Computed values

I41/a BaWO4(001) on Cmce Bi2TeO6(010)
functional: r²SCAN+rVV10 with HSE06 band edges
valence band offset of BaWO4 with respect to Bi2TeO6: -0.936 eV
conduction band offset of BaWO4 with respect to Bi2TeO6: 2.31 eV

film of BaZrO3(110) (Pm-3m) on Gd2Ti2O7(110) (Fd-3m)
functional: r²SCAN+rVV10 with HSE06 band edges
remark: 4f levels left out
valence band offset of BaZrO3 with respect to Gd2Ti2O7: 0.240 eV
conduction band offset of BaZrO3 with respect to Gd2Ti2O7: 0.428 eV

film of Cs2O(0001) (R-3m) on InP(110) (F-43m), lattice match 3
functional: r²SCAN+rVV10 with HSE06 band edges
valence band offset of Cs2O with respect to InP: 1.18 eV
conduction band offset of Cs2O with respect to InP: 2.07 eV

film of Si(111) (Fd-3m) on NiPS3(001) (C2/m)
functional: r²SCAN+rVV10 with HSE06 band edges
valence band offset of Si with respect to NiPS3: 1.03 eV
conduction band offset of Si with respect to NiPS3: -0.847 eV